DFT results

Crystal  Space group  Case  Theory  Result
triclinic cadmium diphosphate (Cd2P2O7)  P-1  (0 1 0)-oriented surface  r²SCAN  specific surface energy 0.57 J/m2
antiperovskite lithium oxide bromide  -  -  a fit to the RPA's screening (on r2SCAN's bands)  screening parameter μ 1.26 Å⁻¹